When Hf at the Σ17 (410)[001] symmetric tilt grain boundary in fcc Cu (one solute atom per 0.79 nm²) is calculated with DFT (r2SCAN) (remark: not checked against measurements), the free-surface segregation energy from a substitutional site in bulk Cu (negative if bound) (solute at its most stable site on either fracture surface) is -0.32 eV.